DFT results

MACE-MPA-0 (machine-learned potential) predicts that hexagonal C<sub>2</sub>N<sub>3</sub>Nb<sub>2</sub>W<sub>3</sub> in P-6m2 (+1% biaxial strain in the (0001) plane) has a volume of 11 Å³/atom.